Calculated properties

1. O vacancy decorated with 2 F atoms near the amorphous SiO2/amorphous InGaZnO4 interface, 0.7 Å into the amorphous InGaZnO4 from interface 2: HSE06 (remark: one site in one model; a lower structure may be missing; includes a wider rearrangement of the stack; not checked against measurements) binding energy (positive if bound) relative to 2 separate atoms of interstitial F 3.8 Å into the amorphous SiO2 (Fermi level at the VBM of amorphous InGaZnO4) 0.69 eV